Within GGA-PBEsol, BaLaZn2Ga2 in P-3m1 is found to have a computed energy band gap of 0.00 eV.